* Ni$_{3}$Ag$_{3}$Sn$_{2}$ (Pmm2, no. 25): PET-OMat-S (machine-learned potential) arithmetic mean of the Voigt and Reuss shear moduli 24.81 GPa, Hill Young's modulus E$_{H}$ 68.89 GPa